First-principles data

Task: estimate the transition-state theory on rev-vdW-DF2//r2SCAN+rVV10 (no better than guessing on published processes) result for the initial uptake of methoxo(methyl)bis(methylcyclopentadienyl)hafnium after the inhibitor acetylacetone (enol) (100 Pa; a layer with a one-molecule gap in each cell wherever it stays) on pair of bare W(110) and, as its reference, amorphous SiO2 with 4.1 OH/nm² (10 Pa precursor partial pressure) (remark: this method missed its lab check on sticking probabilities; first steps on ideal surfaces, not a film's selectivity; one patch of a glass that a learned potential made; the limits are for a further step that takes 1 s or no time; the reference surface relaxed to a lower form; the slab has a lower form; this approach missed its lab check on selectivity; uptake on W(110) may be too low).
Answer: lower limit of log10 r_uptake(W(110)) − log10 r_uptake(SiO2) at 150 °C -18.2, lower limit of log10 r_uptake(W(110)) − log10 r_uptake(SiO2) at 250 °C -17.9, lower limit of log10 r_uptake(W(110)) − log10 r_uptake(SiO2) at 350 °C -17.2, maximum log10 ratio of uptake rates, W(110) over SiO2, at 150 °C (upper bound) 0.1, maximum log10 ratio of uptake rates, W(110) over SiO2, at 250 °C (upper bound) -4.8 and maximum log10 ratio of uptake rates, W(110) over SiO2, at 350 °C (upper bound) -4.1